{"formula": "Pb2NiF6", "sg": "P-3", "xc": "HSE06", "net magnetic moment μ [Bohr magnetons per atom]": 0.22}
{"formula": "Mo2TiTe6", "sg": "R-3", "case": "on the lattice of Hf2TiTe6", "xc": "HSE06", "net magnetic moment μ [Bohr magnetons per atom]": 0.50}
{"formula": "trigonal S₂Se₄Sn₂V", "sg": "#156", "case": "using the TaSn₂S₂Se₄ cell parameters", "xc": "rVV10", "net magnetic moment μ [Bohr magnetons per atom]": 0.12}
{"formula": "Ni2Co3Pd", "sg": "P-6m2", "case": "-1.5% biaxial strain in the (11-20) plane", "xc": "r²SCAN+rVV10", "net magnetic moment μ [Bohr magnetons per atom]": 1.25}
{"formula": "YMn2SiP", "sg": "I4mm", "xc": "PBEsol", "net magnetic moment μ [Bohr magnetons per atom]": 0.65}
{"formula": "spinel MgV2O4", "sg": "Fd-3m", "case": "+0.8% uniaxial strain along [001]", "xc": "HSE06", "remark": "not the ground state", "net magnetic moment μ [Bohr magnetons per atom]": 0.57}
{"formula": "orthorhombic BiFe₂O₈Sb", "sg": "#71", "xc": "PBEsol", "net magnetic moment μ [Bohr magnetons per atom]": 0.00}
{"formula": "tetragonal O₆RuSr₂Ti", "sg": "#87", "case": "at 5 gigapascals", "xc": "TM", "net magnetic moment μ [Bohr magnetons per atom]": 0.20}